At the HSE06 hybrid DFT level, Ga₄Fe₄SiGe in C2/m, #12 (remark: not the ground state; doubtful: the reference from which the result counts may be unsound) shows a ΔH_mix relative to Fe₂Ga₂Ge (P-3m1) and Fe₂Ga₂Si (P-3m1) of -208.0 meV/atom.